Calculated properties

We ran HSE on NaTl2GaF6 [P21] and found that its computed energy gap is 4.65 eV.